{"formula": "Cd2MgZn3Te6", "sg": "P1", "xc": "TASK", "harmonic average of the effective mass of holes over crystal directions [m_e]": 0.303}
{"formula": "LiO (lithium peroxide)", "sg": "P-62m", "xc": "PET-OMAD-S (machine-learned potential)", "mean phonon thermal conductivity κ_ph at a temperature of 300 K [W/mK]": 6.360, "lattice contribution to the thermal conductivity normal to the c axis at 300 K [W/mK]": 5.234, "c-axis component of the lattice thermal conductivity tensor at 300 K [W/mK]": 8.613, "directionally averaged lattice thermal conductivity at 300 K without isotope scattering [W/mK]": 6.382}